{"compound": "C₁₃H₁₁Cl₂N₃O₃", "space_group": "P2₁", "method": "r2SCAN+rVV10 shifted to the HSE06 gap", "direct absorption edge (α = 1 μm⁻¹) [eV]": 2.99, "computed E_onset − E_g [eV]": 0.00, "direct absorption edge (α = 10 μm⁻¹) [eV]": 3.41, "direct absorption coefficient at 589 nm [per μm]": 0.00, "ideal solar conversion efficiency of a 0.5 micron thick PV cell without phonon-assisted absorption [%]": 4.4}